Simulation summary

crystal; space group; system; theory; remark; result
MgCdZn4S6; R3; Ga substituting for Cd, 1 in 4; MS-B86bl; doubtful: the moment doesn't fit the electron count, so bands are partly filled on this k-mesh; "total spin moment ms of the cell 0.750 μ_B; largest atomic spin magnetic moment 0.247 μ_B"
2H-MoSe2; P63/mmc; Y substituting for Mo, 1 in 8; DFT (LDA); doubtful: the moment doesn't fit the electron count, so bands are partly filled on this k-mesh; "total spin moment ms of the cell 1.889 μ_B; largest atomic spin magnetic moment 0.461 μ_B"
tetragonal LaNiO2; P4/mmm, no. 123; cerium-for-lanthanum substitution, 1 in 8; DFT-PBEsol; doubtful; total spin moment ms of the cell 0.233 μ_B
trigonal ordered Hf0.8Zr0.2S2; P-3m1, no. 164; neutral sulfur-site vacancy (site 2 of 5), 60-atom cell; r2SCAN+D3(BJ); doubtful: the moment doesn't fit the electron count, so bands are partly filled on this k-mesh; "total spin moment ms of the cell 1.192 μ_B; largest atomic spin magnetic moment 0.110 μ_B"
rhombohedral Sc2PbZrO6; R3, no. 146; iron-for-scandium substitution (site 2 of 2), 1 in 8; DFT-PBEsol; -; "total spin moment ms of the cell 5 μ_B; largest atomic spin magnetic moment 3.855 μ_B"
orthorhombic ordered In0.75Al0.25P0.75As0.25; Pmm2, no. 25; neutral arsenic-site vacancy, 32-atom cell; DFT-r2SCAN; -; "total spin moment ms of the cell 1 μ_B; largest atomic spin magnetic moment 0.065 μ_B"
2H-gallium phosphide; -; palladium-for-gallium substitution, 1 in 18; DFT-PBEsol; doubtful; "total spin moment ms of the cell 0.257 μ_B; largest atomic spin magnetic moment 0.054 μ_B"
CoPt3; Pm-3m; Ta substituting for Pt, 1 in 24; DFT-r2SCAN; doubtful; total spin moment ms of the cell 22.27 μ_B